Ti6N5 (C2/m)
functional: DFT-r2SCAN
shear modulus: 161 GPa
elastic modulus: 397 GPa
transverse contraction ratio: 0.23
density: 5.23 g/cm3
K: 247 GPa
universal anisotropy index (5G_V/G_R + K_V/K_R − 6): 0.04

barium gold phosphide Ba6AuP (P-31c)
functional: DFT-r2SCAN
gold site moment: -0.08 μB

Sc3Sb2S (P-3m1)
functional: DFT-r2SCAN
Sc 3d orbital occupancy per atom: 1.9
occupied Sc 3d band center relative to the Fermi level: -2.77 eV
Sb 5s orbital occupancy per atom: 1.6
occupied Sb 5s band center relative to the Fermi level: -9.73 eV
Sb 5p orbital occupancy per atom: 4.0
occupied Sb 5p band center relative to the Fermi level: -2.82 eV

beta-RbNdMo2O8
functional: DFT-r2SCAN
effective mass of holes in the c direction: 2.1 m_0
hole effective mass along the a axis: 4.8 m_0

SrLa3Cu4O10 (Pm)
functional: DFT-r2SCAN
O 2p orbital occupancy per atom: 5.0
occupied O 2p band center relative to the Fermi level: -3.37 eV

intermetallic Ni4RhGa5 (P4/mmm)
functional: DFT-r2SCAN
formation enthalpy: -0.42 eV atom⁻¹

magnesium vanadium iodide MgV2I6 (C2/m)
functional: r2SCAN+U+rVV10 shifted to the HSE06 gap
principal index of refraction at λ = 589 nm with vibration direction 35° from c: 2.11
real part of the refractive index at 589 nm with the electric field 49° off the a axis: 2.18
n (E ∥ b, λ = 589 nm): 2.18

FeF3·9H2O (R3)
functional: DFT-HSE06
largest absolute integrated magnetization in any Fe atomic sphere: 4.14 μB

niobium rhodium phosphide NbRhP2 (Pnma)
functional: DFT-r2SCAN
real part of the dielectric function at 633 nm: 8.2
ε_2 at 633 nm: 15

Mo2Ni5Ir2 (P-1)
functional: DFT-r2SCAN
V/N: 12.5 Å3/atom

zirconium zinc carbide Zr3Zn3C (Fd-3m)
functional: DFT-r2SCAN
mean Bader effective charge Q_B of Zr: 1.47 e
mean Bader effective charge Q_B of Zn: -0.70 e
mean Bader effective charge Q_B of C: -2.29 e

intermetallic SrZrRh (P4/nmm)
functional: DFT-r2SCAN
ρλ along the worst axis: 107 ×10⁻¹⁶ Ω m²

CsLaHgCl6 (P-31c)
functional: r2SCAN+rVV10
mean Bader effective charge Q_B of Cs: 0.90 e
mean Bader effective charge Q_B of La: 2.13 e
mean Bader effective charge Q_B of Hg: 0.97 e
mean Bader effective charge Q_B of Cl: -0.67 e

La7Ir2Sn2 (Imm2)
functional: DFT-r2SCAN
Sn 5s orbital occupancy per atom: 1.3
occupied Sn 5s band center relative to the Fermi level: -7.02 eV
Sn 5p orbital occupancy per atom: 3.0
occupied Sn 5p band center relative to the Fermi level: -1.62 eV

K2Sn(AsO4)2 (P-3)
functional: DFT-r2SCAN
energy above hull (E_hull): 0.0 meV per atom
cohesive energy: 4.31 eV atom⁻¹
density: 3.69 g/cm3
formation energy with SOC: -1.739 eV atom⁻¹

WHCl6 (P-1)
functional: r2SCAN+U+rVV10
W-site μ_spin magnitude (incl. SOC): 0.59 μB

lithium platinum sulfide Li2PtS2 (Immm)
functional: DFT-r2SCAN
Pt 5d orbital occupancy per atom: 8.7
occupied Pt 5d band center relative to the valence band maximum: -3.40 eV
S 3p orbital occupancy per atom: 4.9
occupied S 3p band center relative to the valence band maximum: -3.72 eV

rubidium lead mercury telluride Rb2PbHg2Te4 (C2/m)
functional: r2SCAN+rVV10 shifted to the HSE06 gap
refractive index at 589 nm for light polarized along c: 3.22
n(589 nm) for E ⊥ bc: 3.48
n (E ∥ b, λ = 589 nm): 3.74

Sr2YCu2MnO7 (Ima2)
functional: r2SCAN+U
stiffness matrix element C11: 196 GPa
stiffness matrix element C12: 68.8 GPa
stiffness matrix element C13: 65.3 GPa
stiffness matrix element C22: 251 GPa
stiffness matrix element C23: 92.5 GPa
stiffness matrix element C33: 257 GPa

cesium potassium silver oxide CsK2AgO2 (I4/mmm)
functional: r2SCAN+SOC
VB spin splitting: 0.00 meV
valence-band spin-splitting coefficient α: 0.00 eV Å
magnitude of the conduction-band spin splitting: 0.00 meV
conduction band spin splitting parameter α_c: 0.00 eV Å

sodium scandium indium selenide Na2ScInSe4 (P2/m)
functional: DFT-r2SCAN
magnitude of e²qQ/h at the In site: 53.7 MHz
highest zero-field quadrupole resonance frequency of the In nuclei: 8.92 MHz

Sc8GaSn2 (C2/m)
functional: DFT-r2SCAN
N(E_F) with SOC: 0.87 per eV per atom

magnesium rhenium nitride Mg3ReN4 (Pmn21)
functional: DFT-HSE06
largest absolute integrated magnetization in any Re atomic sphere: 0.38 μB

Y3SbP (Pnma)
functional: r2SCAN+rVV10
EFG V_zz (Sb): -9.25 ×10²¹ V/m²
asymmetry parameter η of the Sb EFG tensor: 0.50
magnitude of e²qQ/h at the Sb site: 121 MHz
highest zero-field quadrupole resonance frequency of the Sb nuclei: 34.9 MHz
EFG V_zz (P): 2.44 ×10²¹ V/m²
asymmetry parameter η of the P EFG tensor: 0.52

titanium tantalum zinc carbide Ti2TaZnC (P4/mmm)
functional: DFT-r2SCAN
average QTAIM atomic volume of Ti: 11.0 Å3
average QTAIM atomic volume of Ta: 17.5 Å3
average QTAIM atomic volume of Zn: 20.6 Å3
average QTAIM atomic volume of C: 12.8 Å3

lithium tantalum oxide Li8TaO6 (P-1)
functional: r2SCAN shifted to the HSE06 gap
n(0): 1.84
optical dielectric constant: 3.38
index of refraction n for 589 nm light: 2.00
long-wavelength Δn: 0.045
Δn(589 nm): 0.194
direct absorption onset at α = 1 μm⁻¹: 1.99 eV

lead gadolinium gold telluride PbGdAuTe3 (Cmcm)
functional: r2SCAN+rVV10
mean Bader effective charge Q_B of Pb: 0.86 e
mean Bader effective charge Q_B of Gd: 1.72 e
mean Bader effective charge Q_B of Au: -0.46 e
mean Bader effective charge Q_B of Te: -0.71 e

Ag2Mo2O7 (C2/m)
functional: DFT-r2SCAN
m_e*: 2.00 m_0

barium strontium chloride Ba3Sr2Cl10 (R-3m)
functional: r2SCAN+SOC
VB spin splitting: 0.00 meV
valence-band spin-splitting coefficient α: 0.00 eV Å
magnitude of the conduction-band spin splitting: 0.00 meV
conduction band spin splitting parameter α_c: 0.00 eV Å

LaMgGeF (P4/nmm)
functional: DFT-r2SCAN
EFG V_zz (La): 7.70 ×10²¹ V/m²
asymmetry parameter η of the La EFG tensor: 0.00
magnitude of e²qQ/h at the La site: 38.4 MHz
highest zero-field quadrupole resonance frequency of the La nuclei: 8.22 MHz
EFG V_zz (Mg): -0.23 ×10²¹ V/m²
asymmetry parameter η of the Mg EFG tensor: 0.00

intermetallic ScHf3Al8 (R3m)
functional: DFT-r2SCAN
L* (CIELAB colour): 83
colour parameter a*: -2
colour coordinate b*: 2
C*_ab: 3

Sr2IrInN (P4/mmm)
functional: DFT-r2SCAN
reflectance at a wavelength of 450 nm: 42 %
reflectance at a wavelength of 550 nm: 60 %
reflectance at a wavelength of 633 nm: 72 %
reflectance at a wavelength of 650 nm: 72 %